Simulation summary

Compound & System & Theory & Remark & Result \\
\hline
L10 TiAl(101) / 7.2 Cl atoms per nm² / L10 TiAl(101) junction & listed from the bottom up, close-packed rows parallel, the two leads aligned & LDA + Landauer transport & the same calculation in r2SCAN missed its lab check on sharp joins of pure metals; an idealized interface; its magnetic state is unsure; a lower structure may exist & Sharvin-corrected specific resistance 2.40 fΩ m²; ⟨R⟩, average electron reflection probability 67.7 %; conductance per area from the Landauer formula 0.2817 ×10¹⁵ S/m² \\
fcc Rh(111) / Ti-terminated C49 TiSi2(010) junction & listed from the bottom up, matched at 12:6 surface cells, strained by up to 1.8%, each crystal's close-packed rows turned from the last one's by 14° & PBEsol + Landauer transport & the same calculation in r2SCAN missed its lab check on sharp joins of pure metals; an idealized interface & Sharvin-corrected specific resistance 6.85 fΩ m²; average reflection probability R for electrons incident from the lower Rh side 95.1 %; mean electron reflection probability for incidence from the upper TiSi$_{2}$ 52.8 %; conductance per area from the Landauer formula 0.1080 ×10¹⁵ S/m² \\
Σ89 (994)[1-10] symmetric tilt grain boundary in bcc Ta & - & LAK + Landauer transport & the same calculation in r2SCAN missed its lab check; may depend on the cell's size & Sharvin-corrected specific resistance 1.16 fΩ m²; ⟨R⟩, average electron reflection probability 65.3 %; conductance per area from the Landauer formula 0.5648 ×10¹⁵ S/m² \\
C11b MoSi2(110) / 4 atomic planes of bcc W(110) / C11b MoSi2(110) junction & listed from the bottom up, matched at 4:10:4 surface cells, strained by up to 0.7%, each crystal's close-packed rows turned from the last one's by 4° then 4° & r²SCAN + Landauer transport & this method missed its lab check on sharp joins of pure metals; an idealized interface; sensitive to the cell, as the crystal has few channels & Sharvin-corrected specific resistance 18.1 fΩ m²; ⟨R⟩, average electron reflection probability 67.1 %; conductance per area from the Landauer formula 0.03717 ×10¹⁵ S/m² \\
the fcc Al(111) / 7 atomic planes of N-terminated rock-salt TaN(111) / fcc Al(111) junction & listed from the bottom up, matched at 16:13:16 surface cells, strained by up to 0.5%, each crystal's close-packed rows turned from the last one's by 14° then 14°, the two leads aligned & PBEsol + Landauer transport & the same calculation in r2SCAN missed its lab check on sharp joins of pure metals; an idealized interface; a form of nearly equal energy has another resistance; a layer is distorted or partly rebuilt; this functional has a lower form & Sharvin-corrected specific resistance 8.51 fΩ m²; conductance per area from the Landauer formula 0.1089 ×10¹⁵ S/m² \\